First-principles data

formula; symmetry; theory; alloy formation enthalpy from the P2/c parent compounds YTaO4 and LaTaO4 [meV/atom]; directional harmonic mean hole mass ⟨1/mh*⟩⁻¹ [mₑ]
LaYTa2O8; P2; DFT (LDA); 13.24; 1.957